First-principles data

Cs10AlO5 (Pnnm) / r²SCAN+rVV10 / calculated band gap: 0.0 eV
tetragonal KAtBr4 (I4/mcm, tetragonal) / HSE06 / calculated band gap: 2.8 eV
rhombohedral Pu3BiK3S8 (R-3m, rhombohedral) / HSE06 / calculated band gap: 0.0 eV
cubic InNiTl2F6 (Fm-3m, cubic) / HSE06 / calculated band gap: 1.0 eV
trigonal Hg3TeS2F6 (P-3m1, trigonal) / HSE06 / calculated band gap: 2.5 eV
C6H4AgN3O3 (P-1) / HSE06 / calculated band gap: 3.3 eV
monoclinic Zn3Na2F8 (C2/m, monoclinic) / HSE06 / calculated band gap: 6.7 eV
tetragonal CrCuAsO6 (P42nm, tetragonal) / HSE06 / calculated band gap: 1.5 eV
monoclinic BaTiAs2O8 (C2/m, monoclinic) / GW (G0W0 from r²SCAN) / calculated band gap: 5.2 eV
rhombohedral Au3K2FrSb2 (R-3m, rhombohedral) / r²SCAN+rVV10 / calculated band gap: 1.1 eV
monoclinic TiLaO2N (P21, monoclinic) / HSE06 / calculated band gap: 2.5 eV
tetragonal AlCuGeTe4 (I-4, tetragonal) / HSE06 / calculated band gap: 0.8 eV
β-CuH4P2O4 / HSE06 / calculated band gap: 4.3 eV
YCoP (P-6m2) / r2SCAN / calculated band gap: 0.0 eV
orthorhombic CoSrSi2 (Cmcm, orthorhombic) / r2SCAN / calculated band gap: 0.0 eV
triclinic AuCuAg2F6 (P-1, triclinic) / r2SCAN / calculated band gap: 0.8 eV